Calculated properties

At the DFT-PBEsol level, a cobalt-on-palladium substitution in L12 Cu3Pd (1 out of 8) shows a density of states within about 0.4 eV of the Fermi level of 0.488 states/eV per atom, a spin polarisation near the Fermi level of -24.46 % and a largest spin moment on one atom of 1.495 μB.

According to MACE-MPA-0 (machine-learned potential), tetragonal IrSrSi (P4/nmm) (remark: doubtful: it relaxed to a cell whose proportions differ from the given one's by over 8%) has a shear modulus (Hill average) of 35.14 GPa, a Young's modulus (Hill average) of 81.23 GPa, an elastic constant C11 of 156.6 GPa, an elastic constant C12 of 41.22 GPa, an elastic constant C13 of 17.97 GPa and an elastic constant C33 of 24.46 GPa.

At the TASK level, a phosphorus-on-sulfur substitution in tetragonal TiAg2MgS4 (I-4) (1 out of 16) shows a theoretical widest gap near the Fermi level of 1.161 eV and a theoretical gap between filled and empty levels of 0.387 eV.

At the PET-OMat-S (machine-learned potential) level, a magnesium-on-bismuth substitution (next to 6 Te) in sulphotsumoite (Bi3Te2S) (1 out of 18) (remark: doubtful: it includes the strain energy of another functional's geometry) shows a substitution energy of -1.2 eV.

At the DFT-HSE06 level, a neutral germanium-on-palladium antisite defect in hexagonal PdHfGe (P6_3mc) (36 atoms/cell) shows a density of states within about 0.4 eV of the Fermi level of 0.236 states/eV per atom.

According to DFT-HSE06, the neutral lead vacancy (site 3 of 3) in monoclinic HgPb5Te6 (C2/m) (36 atoms per supercell, pure elements as reference) (remark: doubtful: it includes the strain energy of another functional's geometry) has a defect formation energy of 2.0 eV.

At the DFT-r2SCAN level, a cobalt-on-manganese substitution in tetragonal MnInCu2Se4 (I-42m) (1 out of 4) shows a density of states within about 0.4 eV of the Fermi level of 0.417 states/eV per atom, a spin polarisation near the Fermi level of 51.68 %, a net spin moment of the cell of 14.04 μB and a largest spin moment on one atom of 4.234 μB.

According to DFT-r2SCAN, Pt substituting for Ni in PdNi2Se2 (C2/m) (1 in 16) has a density of states within about 0.4 eV of the Fermi level of 0.705 states/eV per atom.

At the DFT-HSE06 level, a (010)-oriented surface of monoclinic Ga3P2As (Cc) (17.5 Å thin film) shows a mean distance to the nearest neighbour of 2.369 Å, a distance between the film's outermost nuclei of 16.16 Å and a shortest distance between two atoms of 2.320 Å.

According to DFT-PBEsol, a (100)-oriented surface of tetragonal CuAuPtTi (I-4m2) (7.8 Å thin film) has a surface energy of 2.1 J/m².

According to N12, a tantalum-on-niobium substitution in tetragonal Zn2Pd3Nb (P4/mmm) (1 out of 4) has a density of states within about 0.4 eV of the Fermi level of 0.422 states/eV per atom.

At the DFT-PBEsol level, the neutral selenium vacancy (4-fold site) in a sheet of HfSe3 (32 atoms/cell) (remark: doubtful) shows a work function of 5.6 eV.